formula; space group; case; functional; remark; result; lab value
CaZnO2 (001); Pnma, #62; slab thickness = 16.0 Å; HISS; -; calculated lowest direct bandgap 4.050 eV; -
cubic perovskite SrTiO3; -; neutral O vacancy defect, supercell size: 40 atoms; hybrid DFT (HSE06); -; "calculated largest Eg near the Fermi energy 3.127 eV; calculated highest occupied to lowest unoccupied eigenvalue gap 0.000 eV"; undoped SrTiO3 (perovskite, Pm-3m): band gap 3.3 eV
MnPdTe4; -; (010)-oriented film, ~8 Å slab cut parallel to {11-20} of the hexagonal parent structure, with Fe occupying the outermost Mn sites; hybrid DFT (HSE06); -; vacuum work function 4.9 eV; -
Y3AuAl3Ge2; P31m, #157; Hf substituting for Y, 1/9 substitution; r2SCAN+D3(BJ)-ATM; -; substitutional energy 1.2 eV; -
Heusler MnNi2Sb; Fm-3m; neutral Sb vacancy, 32-atom cell; DFT (r2SCAN); doubtful; total magnetic moment per cell 35.28 Bohr magnetons; -
Cd3Zn3S4Te2; P3m1, #156; Sb substituting for Te (site 2 of 2), 1/8 substitution; hybrid DFT (HSE06); -; calculated highest occupied to lowest unoccupied eigenvalue gap 0.000 eV; -
V12CuGe3; Pmmm, #47; neutral vanadium vacancy defect (site 1 of 5), 32-atom cell, μi = μi(pure element); SOGGA11; doubtful: it includes the strain energy of another functional's geometry; defect formation enthalpy ΔHf 1.0 eV; -
Hg4SeSTe2; C2, #5; -; DFT (r2SCAN); -; "density 7.693 g/cm³; mean nearest-neighbour distance 2.667 Å; average bond length from Se to its 4 closest atoms 2.695 Å; average bond length from S to its 4 closest atoms 2.595 Å"; -
MnFeAs; P-62m, #189; -; DFT-LDA; -; net magnetic moment μ 1.4 μ_B/atom; -
MgScRhZn; F-43m, #216; Cu substituting for Rh, 1/8 substitution; r2SCAN+SOC; -; substitutional energy 0.9 eV; -
Hf5TiNbN7; R3m, #160; Sn substituting for Hf (site 4 of 5), 20% Sn substitution; DFT (r2SCAN); -; density of states within about 0.4 eV of the Fermi energy 0.249 states/eV per atom; -
W5MoN6; P3m1, #156; neutral W vacancy defect (site 5 of 5), 48-atom cell, μi = μi(pure element); hybrid DFT (HSE06); doubtful: it includes the strain energy of another functional's geometry; defect formation enthalpy ΔHf 1.2 eV; -
CaAl2Te4; Cccm, #66; Si substituting for Al, 1/12 substitution; BEEF-vdW; doubtful: it includes the strain energy of another functional's geometry; substitutional energy 1.9 eV; -
Ca2RhF8 (001); C2/m, #12; slab thickness = 4.2 Å; hybrid DFT (HSE06); -; ionization energy 9.6 eV; -
K3AuSe2; R-3c; neutral Se interstitial, 24-atom cell; r2SCAN+D4; -; "calculated largest Eg near the Fermi energy 2.216 eV; calculated highest occupied to lowest unoccupied eigenvalue gap 2.216 eV"; -
NaErO2; R-3m, #166; -; OFR2; -; net magnetic moment μ 0.8 μ_B/atom; -
Mg3FeO4; Pm-3m, #221; -; mBEEF; -; "density of states within about 0.4 eV of the Fermi energy 0.337 states/eV per atom; spin polarization near the Fermi level -99.97 %; max. atomic spin moment ms 3.653 Bohr magnetons; ΔE_mix vs. Fm-3m FeO and Fm-3m MgO 44.07 meV per atom"; -
Rb2LiVS4 (010); Fddd, #70; slab thickness = 9.8 Å; DFT (PBEsol); -; surface formation energy 0.2 J/m²; -
Sr2CaGa2Ge2; Immm; -; PET-OMat-S (machine-learned potential); -; ΔEf -0.6 eV per atom; -
LaRh6Se8; R-3, #148; neutral Se vacancy defect (3-fold site), 30-atom cell, μi = μi(pure element); DFT (r2SCAN); -; defect formation enthalpy ΔHf 2.2 eV; -
YAlGe; I4/mmm, #139; neutral Al vacancy defect, 30-atom cell, μi = μi(pure element); DFT (PBEsol); -; defect formation enthalpy ΔHf 0.5 eV; -
InMnF3 (100); Ama2, #40; slab thickness = 8.1 Å; optB88-vdW; not the ground state; ionization energy 5.2 eV; -
Sr3Fe2O7; I4/mmm, #139; N substituting for O (site 1 of 3), 1/28 substitution; BEEF-vdW; doubtful: it includes the strain energy of another functional's geometry; substitutional energy 4.2 eV; -
HfSn2GeO8 (100); Cmmm, #65; slab thickness = 9.9 Å; WC; doubtful: it includes the strain energy of another functional's geometry; surface formation energy 1.1 J/m²; -
Ta4CoSi; P4/mcc; (101) surface, 5.8 Å film; HISS; doubtful: it includes the strain energy of another functional's geometry; surface formation energy 3.1 J/m²; -
Fe7Rh; Im-3m, #229; neutral Fe vacancy defect (next to 6 Fe and 2 Rh), supercell size: 32 atoms; DFT (r2SCAN); -; "mean radial displacement of the defect's first coordination shell (positive outward) -0.093 Å; maximum host-atom displacement 0.104 Å"; -
YCo2Ga2; P4/nmm, #129; -; DFT (PBEsol); -; minimum optical phonon frequency ω_min at the Γ point (imaginary modes negative) 59.14 cm-1; -
Ba4Cu3O6Se; Im-3m, #229; neutral Se on the Cu site, supercell size: 28 atoms; r2SCAN+D3(BJ)-ATM; -; density of states within about 0.4 eV of the Fermi energy 0.178 states/eV per atom; -
orthorhombic PdSe2; Pbca; Hf substituting for Pd, 1 in 8; DFT (PBEsol); doubtful: it includes the strain energy of another functional's geometry; substitutional energy -1.5 eV; -
K3Na3Pt3SbTe5; P1, #1; distant dopant pair; TM; doubtful; calculated largest Eg near the Fermi energy 0.572 eV; -
Ta5Mo; Cmmm, #65; -; SevenNet-0 (machine-learned potential); without LO-TO splitting; ω_max(Γ) 139 cm-1; -
Hf2Ta2C3; C2/m, #12; -; hybrid DFT (HSE06); -; calculated band gap 0.0 eV; -